Compound; System; Method; Remark; Result
an adlayer of PF3 on Rh(111); 1.01 nm² cell; rev-vdW-DF2; -; "average E_ads at 1.0 adsorbates/nm², negative for exothermic adsorption -1.81 eV; average E_ads at 2.0 adsorbates/nm², negative for exothermic adsorption -1.83 eV; average E_ads at 3.0 adsorbates/nm², negative for exothermic adsorption -1.85 eV; average E_ads at 4.0 adsorbates/nm², negative for exothermic adsorption -1.86 eV; average E_ads at 5.0 adsorbates/nm², negative for exothermic adsorption -1.67 eV; average E_ads at 6.0 adsorbates/nm², negative for exothermic adsorption -1.44 eV"
CO adsorbed on Ru(10-15); slab area 1.35 × 10⁻¹⁴ cm² per cell; r²SCAN+rVV10//rev-vdW-DF2; -; average E_ads at 15.5 adsorbates/nm², negative for exothermic adsorption -1.67 eV
an adlayer of AlF on Ir(211); 1.09 nm² cell; r²SCAN+rVV10//rev-vdW-DF2; not checked against measurements; "average E_ads at 0.9 adsorbates/nm², negative for exothermic adsorption -4.81 eV; average E_ads at 5.5 adsorbates/nm², negative for exothermic adsorption -4.99 eV; average E_ads at 6.4 adsorbates/nm², negative for exothermic adsorption -4.85 eV; average E_ads at 11.0 adsorbates/nm², negative for exothermic adsorption -4.61 eV; average E_ads at 11.9 adsorbates/nm², negative for exothermic adsorption -4.47 eV; average E_ads at 12.8 adsorbates/nm², negative for exothermic adsorption -4.34 eV"
CO adsorbed on Mo(110); slab area 1.12 × 10⁻¹⁴ cm² per cell; RPBE//rev-vdW-DF2; a forced packing, past saturation; average E_ads at 17.8 adsorbates/nm², negative for exothermic adsorption -0.23 eV